Computed values

Within r2SCAN+rVV10, Tl6InAs3 [P-1] (no spin) is found to have a crystal density of 9.12 g/cc, a cohesive energy of 2.64 eV atom⁻¹ and a density of states at the Fermi level of 0.094 per eV per atom.

pyrite-type palladium diarsenide was studied in DFT (PBE), where its crystal density equals 7.60 g/cc, its decomposition energy (negative if stable) equals -76 meV per atom, its cohesive energy equals 3.54 eV atom⁻¹ and its density of states at the Fermi level equals 0.21 per eV per atom. Measurements on PdAs2 (Pa-3) find a density of 7.935 g/cm³ (pyrite, 298 K).